Calculated properties

- FeCaGeO$_4$ in Pnma: PBE+U maximum atom-resolved spin moment 3.750 Bohr magnetons
- AgV$_6$O$_{15}$ in Cm: PBE+U maximum atom-resolved spin moment 0.590 Bohr magnetons